diamond cubic silicon (Fd$\bar{3}$m), C interstitial defect, charge -1, spin 1/2, about Cs symmetry, nucleus: Si with 4 Si at 2.32 to 2.36 Å, 3.68 Å from the atom with the most spin, mean of 2 alike; r²SCAN on HSE06 geometries; integrated spin magnetization in the atom's Voronoi volume 0.026 electrons